First-principles data

Compound & Space group & Case & Theory & Computed smallest valence-to-conduction band gap at the same k-point [eV] \\
\hline
monoclinic W$_2$OF$_8$ & C2/m & (001)-plane biaxial strain: +2.4% & r²SCAN+rVV10 & 0.296 \\